| compound | symmetry | method | atomic volume [Å^3/atom] |
|---|---|---|---|
| Al5P3As2 | R3m | PET-OMat-S (machine-learned potential) | 21.9 |